Computed values

| Formula | Symmetry | Theory | Remark | ΔE vs. BCC [meV atom⁻¹] |
|---|---|---|---|---|
| hcp Fe | P63/mmc | WC | doubtful: it includes the strain energy of another functional's geometry | -36.74 |
| fcc Mo | - | optB88-vdW | doubtful: it includes the strain energy of another functional's geometry | 420.0 |
| Ta | Fm-3m | PET-OMAD-S (machine-learned potential) | - | 261.9 |
| Cu | I4/mmm | MEAM (force field) | - | -4.53 |
| fcc Ni | - | LAK | doubtful: it includes the strain energy of another functional's geometry | -129.8 |
| hexagonal close-packed Zr | - | AM05 | doubtful: it includes the strain energy of another functional's geometry | -63.26 |
| hcp Ti | - | spline MEAM (force field) | - | -111.1 |